Relaxed structures from a DFT study of Si on B's site at the B core of the 30° Shockley partial in BAs (F-43m)

They can include metastable forms and reference structures, such as a clean host or a free molecule. Learned potentials proposed many of the starting structures, and made any amorphous part.

The defect in the dipole's cell (As288B287Si, charge +1), relaxed in r2SCAN:
576
Lattice="18.0959 -16.6167 0.8433 17.1672 16.6167 -0.6945 0 0 13.5337" pbc="T T T"
As 10.554 7.947 -0.266
B 12.53 8.631 -0.168
B 24.255 8.641 -0.212
B 14.577 3.105 -0.057
As 14.527 5.176 -0.113
As 20.394 5.179 -0.093
B 16.482 5.865 -0.091
B 22.333 5.878 -0.138
As 16.465 7.936 -0.104
As 22.316 7.939 -0.147
B 18.419 8.624 -0.1
As 12.549 10.713 -0.147
As 18.426 10.695 -0.077
B 14.525 11.396 -0.085
B 20.377 11.383 -0.096
As 18.504 2.414 -0.02
B 20.439 3.111 -0.047
As 14.578 13.471 -0.017
As 20.404 13.453 -0.041
B 16.551 14.167 0.007
As 16.658 -0.352 0.088
B 12.798 0.333 0.077
B 18.586 0.342 0.066
B 22.643 -2.413 0.219
As 10.905 -0.386 0.152
B 10.939 -2.47 0.256
As 24.708 -5.861 0.379
B 9.051 -5.301 0.401
As 9.053 -3.281 0.397
As 26.688 -3.028 0.416
As 7.089 -5.933 0.498
B 26.684 -5.14 0.471
B 5.177 -2.473 0.608
As 5.229 -0.372 0.741
B 28.733 -2.433 0.759
B 3.346 0.352 0.827
As 34.781 -0.355 0.972
B 32.865 0.356 1.018
As 3.549 2.435 1.007
As 29.02 -0.379 1.071
B 5.554 3.111 1.082
As 5.596 5.189 1.157
B 29.153 3.223 1.28
As 29.158 5.266 1.317
B 7.581 5.853 1.32
As 27.192 2.688 1.437
B 25.247 5.918 1.444
B 9.567 8.656 1.391
As 9.649 2.365 1.499
As 11.565 5.169 1.495
As 23.317 5.198 1.541
As 13.518 7.942 1.541
As 25.237 7.966 1.451
As 21.428 2.422 1.646
B 11.608 3.091 1.564
B 23.353 3.13 1.582
As 17.468 5.174 1.61
B 13.53 5.864 1.558
B 19.415 5.865 1.599
As 19.395 7.932 1.587
B 15.483 8.628 1.583
B 21.341 8.621 1.557
As 15.496 10.703 1.608
As 21.341 10.684 1.576
B 17.459 11.392 1.625
As 8.095 -0.564 1.746
As 25.213 -0.387 1.72
B 21.521 0.351 1.728
As 15.573 2.412 1.661
B 17.517 3.105 1.659
As 17.502 13.466 1.687
B 19.459 14.162 1.677
B 17.755 -13.472 1.844
As 13.746 -0.361 1.803
As 19.59 -0.35 1.761
B 9.905 0.313 1.809
B 15.675 0.342 1.77
As 15.798 -14.17 1.852
As 17.8 -11.401 1.905
B 19.762 -10.714 1.923
As 19.777 -8.641 1.949
B 15.87 -7.938 1.945
As 15.851 -5.873 1.933
B 17.797 -5.183 1.922
As 11.913 -3.142 1.95
As 17.749 -3.114 1.873
B 13.837 -2.432 1.886
B 19.692 -2.421 1.87
B 13.93 -10.681 1.955
As 13.926 -8.624 1.975
B 21.74 -7.958 1.992
As 21.727 -5.884 1.974
B 11.945 -5.209 1.99
B 23.687 -5.198 2.037
As 23.639 -3.13 1.966
B 25.59 -2.417 2.02
As 25.695 -8.664 2.14
B 10.023 -7.977 2.077
As 10.015 -5.928 2.085
B 8.07 -2.569 2.079
As 27.678 -5.861 2.21
B 6.117 -5.253 2.214
Si 27.201 0.529 2.198
As 6.13 -3.201 2.25
B 29.668 -5.208 2.381
B 6.348 0.317 2.41
As 29.716 -3.133 2.458
B 31.717 -2.444 2.529
As 2.389 -0.361 2.502
B 0.472 0.351 2.55
As 31.922 -0.355 2.707
B 30.042 0.352 2.793
As 6.557 2.385 2.767
As 30.083 2.464 2.925
B 28.172 5.928 3.037
B 8.578 3.028 3.094
As 8.579 5.137 3.058
As 26.203 5.308 3.142
As 10.554 7.948 3.119
B 26.204 3.301 3.159
B 10.555 5.851 3.151
B 22.34 5.875 3.246
As 22.319 7.938 3.236
B 12.53 8.632 3.218
B 24.263 8.631 3.172
As 12.547 10.715 3.243
As 12.619 2.401 3.305
As 24.32 2.458 3.278
B 14.572 3.102 3.329
B 20.447 3.109 3.337
As 14.524 5.174 3.27
As 20.4 5.178 3.29
B 16.481 5.864 3.292
As 16.465 7.936 3.278
B 18.42 8.625 3.283
As 18.429 10.697 3.305
B 14.523 11.396 3.303
B 20.383 11.385 3.286
As 20.419 13.458 3.339
B 18.608 0.343 3.447
B 24.333 0.363 3.417
As 18.511 2.414 3.362
As 14.572 13.472 3.376
B 16.545 14.167 3.397
As 18.707 -14.175 3.524
B 20.682 -13.477 3.549
As 16.676 -0.351 3.467
As 22.448 -0.343 3.471
B 12.74 0.333 3.481
B 14.855 -13.461 3.572
As 14.884 -11.39 3.628
As 20.734 -11.405 3.616
B 16.835 -10.705 3.609
As 16.843 -8.634 3.632
B 18.797 -7.948 3.637
As 18.78 -5.876 3.624
B 14.869 -5.188 3.625
B 20.735 -5.19 3.646
As 14.826 -3.121 3.579
As 20.685 -3.118 3.59
B 10.926 -2.458 3.643
B 16.76 -2.423 3.553
B 22.632 -2.416 3.615
As 10.809 -0.393 3.556
B 22.711 -10.726 3.679
As 11.005 -8.644 3.745
As 22.731 -8.643 3.701
B 12.946 -7.947 3.68
As 12.931 -5.886 3.671
B 24.706 -7.958 3.798
As 24.708 -5.863 3.764
B 9.027 -5.237 3.79
As 9.014 -3.17 3.789
As 26.694 -3.039 3.807
As 7.088 -5.93 3.882
B 26.686 -5.146 3.854
B 5.207 -2.477 3.988
B 28.737 -2.402 4.139
As 5.344 -0.391 4.099
B 3.418 0.343 4.181
B 27.219 0.552 4.242
As 34.761 -0.355 4.382
B 32.843 0.355 4.438
As 3.562 2.429 4.381
As 29.015 -0.331 4.459
B 5.56 3.105 4.455
As 5.6 5.186 4.535
B 29.139 3.196 4.653
As 29.148 5.244 4.698
B 7.584 5.852 4.702
As 27.212 2.541 4.755
B 9.566 8.658 4.776
As 9.622 2.355 4.888
B 11.595 3.081 4.949
As 11.559 5.163 4.88
As 23.315 5.199 4.934
B 13.527 5.86 4.942
B 25.243 5.926 4.863
As 13.517 7.938 4.924
As 25.236 7.971 4.856
B 21.34 8.62 4.94
As 15.577 2.412 5.041
As 21.424 2.422 5.039
B 17.519 3.105 5.041
B 23.35 3.13 4.978
As 17.469 5.174 4.992
B 19.415 5.865 4.981
As 19.394 7.931 4.969
B 15.483 8.625 4.966
As 15.499 10.7 4.99
As 21.338 10.681 4.96
B 17.462 11.39 5.007
As 25.488 -0.297 5.051
B 15.685 0.341 5.14
B 21.496 0.349 5.147
As 17.508 13.464 5.067
B 19.467 14.161 5.055
As 15.792 -14.17 5.246
B 17.751 -13.471 5.233
As 13.763 -0.36 5.167
As 19.576 -0.351 5.168
B 9.797 0.301 5.246
As 17.799 -11.399 5.292
B 13.921 -10.692 5.338
B 19.762 -10.71 5.309
As 19.779 -8.635 5.334
B 15.867 -7.942 5.329
As 15.849 -5.876 5.319
B 17.794 -5.185 5.308
As 11.917 -3.143 5.325
As 17.746 -3.115 5.259
As 23.671 -3.089 5.348
B 13.841 -2.432 5.263
B 19.688 -2.422 5.259
As 13.922 -8.631 5.359
B 21.745 -7.949 5.376
As 10.017 -5.93 5.449
As 21.738 -5.87 5.358
B 11.947 -5.21 5.368
B 23.704 -5.172 5.419
B 25.639 -2.358 5.398
As 25.695 -8.665 5.524
B 10.022 -7.978 5.451
B 8.043 -2.562 5.546
As 27.675 -5.857 5.597
B 6.112 -5.258 5.601
As 6.116 -3.209 5.649
B 29.66 -5.194 5.767
As 29.699 -3.11 5.851
B 31.698 -2.436 5.92
As 8.035 -0.558 5.911
As 2.421 -0.361 5.862
B 6.235 0.335 5.851
B 0.506 0.351 5.916
As 31.831 -0.344 6.119
B 29.893 0.385 6.22
As 6.531 2.397 6.162
As 30.044 2.468 6.322
As 8.574 5.139 6.444
B 28.173 5.915 6.419
B 8.568 3.033 6.481
B 26.257 3.138 6.53
As 26.236 5.216 6.516
B 10.553 5.851 6.535
As 10.554 7.948 6.501
B 22.332 5.877 6.63
As 22.316 7.939 6.62
B 12.53 8.632 6.599
B 24.254 8.643 6.557
As 12.549 10.715 6.62
As 12.628 2.403 6.684
As 18.504 2.413 6.747
As 24.341 2.445 6.661
B 14.577 3.105 6.71
B 20.439 3.111 6.722
As 14.527 5.176 6.653
As 20.394 5.179 6.674
B 16.482 5.865 6.675
As 16.465 7.936 6.662
B 18.42 8.624 6.666
As 18.426 10.695 6.689
B 14.526 11.395 6.682
B 20.378 11.382 6.67
As 20.405 13.453 6.725
As 22.543 -0.339 6.828
B 12.798 0.333 6.843
B 18.585 0.342 6.836
B 24.491 0.384 6.761
As 14.578 13.47 6.75
B 16.553 14.167 6.774
As 18.718 -14.175 6.903
B 20.69 -13.478 6.927
B 16.754 -2.423 6.938
As 10.905 -0.386 6.918
As 16.657 -0.352 6.855
B 14.834 -13.466 6.962
As 14.876 -11.395 7.014
As 20.739 -11.405 6.997
B 16.83 -10.706 6.993
As 16.842 -8.635 7.016
B 18.797 -7.946 7.021
As 18.784 -5.874 7.007
B 14.864 -5.189 7.01
B 20.74 -5.184 7.029
As 14.82 -3.121 6.964
As 20.696 -3.11 6.971
B 10.939 -2.47 7.022
B 22.649 -2.409 6.994
B 22.714 -10.727 7.06
As 10.998 -8.646 7.128
As 22.734 -8.642 7.083
B 12.942 -7.951 7.064
As 12.925 -5.888 7.055
As 24.709 -5.856 7.148
B 24.707 -7.954 7.18
B 9.051 -5.3 7.168
B 26.682 -5.135 7.24
As 9.053 -3.28 7.163
As 26.688 -3.022 7.195
As 7.088 -5.932 7.265
B 5.177 -2.473 7.374
B 28.71 -2.376 7.541
As 5.23 -0.371 7.507
B 3.349 0.353 7.593
As 34.787 -0.356 7.74
B 32.875 0.354 7.789
As 3.55 2.436 7.773
B 5.554 3.112 7.849
As 28.86 -0.296 7.923
As 5.597 5.19 7.924
B 29.116 3.19 8.062
As 29.141 5.238 8.089
B 7.582 5.854 8.087
B 25.245 5.922 8.214
As 25.236 7.968 8.218
B 9.567 8.658 8.157
As 9.649 2.365 8.265
As 27.182 2.529 8.258
B 11.608 3.091 8.331
As 11.565 5.169 8.262
As 23.317 5.199 8.309
B 13.53 5.864 8.324
As 13.519 7.941 8.306
B 15.484 8.627 8.349
B 21.34 8.622 8.323
As 21.341 10.684 8.342
As 15.572 2.412 8.428
As 21.428 2.423 8.414
B 17.516 3.105 8.426
B 23.352 3.133 8.353
As 17.467 5.175 8.377
B 19.413 5.866 8.366
As 19.394 7.933 8.354
As 15.498 10.702 8.374
B 17.46 11.391 8.392
B 19.461 14.162 8.444
As 8.095 -0.563 8.513
As 19.591 -0.349 8.529
As 25.395 -0.294 8.526
B 15.672 0.342 8.537
B 21.522 0.351 8.499
As 17.504 13.465 8.453
As 15.801 -14.171 8.621
B 17.757 -13.471 8.611
As 17.748 -3.114 8.64
B 19.692 -2.421 8.638
As 13.744 -0.361 8.57
B 9.905 0.313 8.576
As 17.801 -11.4 8.673
B 13.916 -10.695 8.724
B 19.763 -10.711 8.69
As 13.92 -8.633 8.742
As 19.78 -8.637 8.716
B 15.866 -7.943 8.712
As 15.85 -5.876 8.7
As 21.736 -5.872 8.741
B 17.796 -5.184 8.689
As 11.912 -3.142 8.716
As 23.664 -3.094 8.734
B 13.837 -2.432 8.652
B 10.021 -7.976 8.844
B 21.744 -7.95 8.759
B 11.945 -5.209 8.757
B 23.699 -5.174 8.804
B 8.069 -2.568 8.845
B 25.617 -2.358 8.791
As 25.696 -8.663 8.907
As 10.015 -5.928 8.851
B 27.166 0.575 8.941
As 27.679 -5.858 8.976
B 6.116 -5.25 8.98
As 6.13 -3.199 9.017
B 29.666 -5.197 9.142
As 29.711 -3.117 9.215
B 6.349 0.317 9.178
B 31.716 -2.441 9.292
As 2.393 -0.361 9.268
B 0.48 0.351 9.315
As 31.914 -0.355 9.459
B 30.036 0.351 9.536
As 6.557 2.385 9.534
As 30.087 2.456 9.69
As 8.579 5.137 9.824
B 28.168 5.928 9.8
B 8.579 3.028 9.86
B 26.204 3.294 9.903
As 26.205 5.299 9.897
B 10.555 5.851 9.918
As 10.555 7.948 9.884
B 24.261 8.636 9.936
As 24.323 2.461 10.045
As 14.524 5.175 10.037
B 22.337 5.878 10.011
As 16.464 7.936 10.045
As 22.318 7.94 10.002
B 12.53 8.632 9.982
B 18.42 8.625 10.05
As 12.548 10.714 10.002
As 12.619 2.401 10.072
As 18.509 2.414 10.128
B 14.572 3.102 10.095
B 20.443 3.111 10.101
As 20.398 5.179 10.056
B 16.48 5.864 10.059
As 18.429 10.697 10.072
B 14.524 11.396 10.068
B 20.383 11.386 10.053
As 14.574 13.471 10.136
As 20.419 13.458 10.106
As 16.673 -0.351 10.232
As 22.469 -0.337 10.225
B 12.739 0.333 10.248
B 18.603 0.343 10.21
B 24.354 0.371 10.158
B 16.547 14.167 10.162
As 18.71 -14.175 10.29
B 14.854 -13.461 10.338
B 20.684 -13.476 10.316
As 14.825 -3.121 10.346
B 16.759 -2.423 10.319
As 10.808 -0.393 10.323
As 14.884 -11.392 10.394
As 20.736 -11.403 10.383
B 16.834 -10.704 10.375
B 22.712 -10.724 10.446
As 16.843 -8.634 10.399
B 12.944 -7.948 10.446
B 18.797 -7.946 10.403
As 12.93 -5.887 10.437
As 18.782 -5.875 10.391
B 14.868 -5.189 10.392
B 20.737 -5.186 10.412
As 20.69 -3.114 10.355
B 10.925 -2.458 10.41
B 22.636 -2.407 10.377
As 11.004 -8.645 10.51
As 22.734 -8.64 10.467
As 24.712 -5.857 10.529
B 24.708 -7.954 10.564
As 7.086 -5.927 10.648
B 9.026 -5.235 10.557
B 26.689 -5.141 10.619
As 9.014 -3.169 10.556
As 26.703 -3.034 10.566
B 5.207 -2.477 10.755
B 27.232 0.57 10.769
B 28.739 -2.396 10.9
As 5.345 -0.391 10.867
B 3.418 0.343 10.949
As 34.766 -0.356 11.141
As 3.563 2.429 11.148
As 28.994 -0.32 11.168
B 32.852 0.355 11.184
B 5.561 3.105 11.221
As 5.6 5.186 11.301
B 29.137 3.201 11.405
As 27.217 2.523 11.475
As 29.148 5.246 11.459
B 7.584 5.851 11.468
B 9.566 8.657 11.542
As 11.559 5.164 11.647
B 25.24 5.934 11.611
As 25.234 7.975 11.616
As 9.622 2.355 11.655
B 11.595 3.082 11.716
B 23.345 3.135 11.736
As 23.313 5.202 11.697
B 13.527 5.86 11.709
B 19.414 5.865 11.748
As 13.517 7.938 11.69
As 19.394 7.932 11.737
B 15.483 8.626 11.733
B 21.339 8.62 11.707
As 21.338 10.681 11.728
As 25.519 -0.283 11.774
As 15.576 2.412 11.808
As 21.421 2.424 11.802
B 17.518 3.105 11.808
As 17.469 5.175 11.759
As 15.499 10.7 11.757
B 17.462 11.391 11.774
As 17.507 13.465 11.833
B 19.466 14.161 11.823
As 13.763 -0.36 11.934
As 19.572 -0.35 11.925
B 15.685 0.342 11.906
B 21.489 0.352 11.892
As 15.796 -14.17 12.007
B 17.754 -13.47 11.999
As 17.745 -3.115 12.024
B 13.841 -2.432 12.03
B 19.687 -2.422 12.022
B 9.797 0.301 12.014
As 17.8 -11.399 12.057
B 13.921 -10.69 12.102
B 19.762 -10.709 12.075
As 13.923 -8.63 12.125
As 19.78 -8.635 12.099
B 15.868 -7.941 12.095
B 21.746 -7.948 12.142
As 15.849 -5.875 12.085
As 21.739 -5.869 12.123
B 11.947 -5.209 12.134
B 17.794 -5.185 12.073
As 11.916 -3.143 12.092
As 23.675 -3.085 12.109
B 25.642 -2.347 12.15
B 10.022 -7.976 12.215
As 10.017 -5.929 12.215
B 23.705 -5.169 12.184
As 25.696 -8.665 12.289
B 8.043 -2.562 12.313
As 27.676 -5.859 12.36
B 6.112 -5.258 12.368
As 6.116 -3.209 12.417
B 29.664 -5.204 12.527
As 29.709 -3.126 12.596
As 2.419 -0.361 12.63
B 6.235 0.335 12.618
B 31.702 -2.439 12.68
As 8.035 -0.559 12.679
B 0.502 0.351 12.681
As 31.847 -0.344 12.856
B 29.918 0.394 12.908
As 6.531 2.397 12.929
As 30.049 2.475 13.069
B 8.568 3.033 13.248
B 26.244 3.159 13.235
As 8.574 5.138 13.21
B 28.176 5.92 13.178
As 26.231 5.234 13.259
B 10.553 5.85 13.302
As 24.336 2.449 13.416
B 24.459 0.386 13.465
As 12.628 2.403 13.451
As 22.517 -0.339 13.568
As 18.717 -14.175 13.669
B 14.839 -13.464 13.723
B 20.69 -13.479 13.694
As 14.82 -3.12 13.731
As 20.691 -3.113 13.735
B 16.754 -2.423 13.704
As 14.879 -11.392 13.776
As 20.738 -11.406 13.763
B 16.832 -10.705 13.758
B 22.714 -10.728 13.827
As 16.843 -8.634 13.782
As 22.733 -8.644 13.849
B 12.943 -7.948 13.829
B 18.797 -7.947 13.786
As 12.925 -5.886 13.821
As 18.783 -5.874 13.773
B 14.865 -5.188 13.776
B 20.738 -5.186 13.794
As 10.999 -8.641 13.892
B 24.707 -7.957 13.946
